| Formula | Case | Functional | Remark | Reacting Si-C distance at the transition state [Å] | Reacting Al-O distance at the transition state [Å] | Reacting Si-O distance at the transition state [Å] | Reacting Al-C distance at the transition state [Å] |
|---|---|---|---|---|---|---|---|
| amorphous SiO2 surface with an OH density of 4.1 nm⁻² | reaction O-[C3H9Si]* + AlMe3 → O-AlMe2* + [C3H9Si]Me (AlMe3 = trimethylaluminium) at a full inhibitor layer of (dimethylamino)trimethylsilane (bound by SiMe3(NMe2) + H* → SiC3H9* + C2H7N; 2.8 per nm²), 1.45 nm² cell | r2SCAN+rVV10 | one patch of a glass that a learned potential made; the slab has a lower form | 2.51 | 1.91 | 2.01 | 2.05 |